DFT results

Compound & Symmetry & Method & Lowest zone-center optical phonon frequency (negative if imaginary) [cm⁻¹] \\
\hline
Li4AgI5 & R-3m, no. 166 & PET-MAD-S 1.6 (machine-learned potential) & 29.50 \\
Cd3Se2Te & I4/mmm, no. 139 & PET-OMat-S (machine-learned potential) & 22.68 \\
Sn2SbI & P-6m2, no. 187 & PBEsol & 50.47 \\
Cu2InGaO4 & P-3m1, no. 164 & r2SCAN & 44.24 \\